Calculated properties

When a vacant Si site on the Si-terminated (101) facet of MoSi2 in the C11b structure (most stable termination, unreconstructed) is calculated with RPBE + transition-state theory with r2SCAN vibrations (remark: the same calculation in r2SCAN missed its lab check on pure metals' adatoms; this ideal face wouldn't be stable in equilibrium; may not be converged with the cell's size), the log₁₀ δD (surface mass transport, cm³/s, 100 °C, along [010], stoichiometric) is -42.7, the log₁₀ δD (surface mass transport, cm³/s, 300 °C, along [010], stoichiometric) is -30.9 and the log₁₀ δD (surface mass transport, cm³/s, 400 °C, along [010], stoichiometric) is -27.6.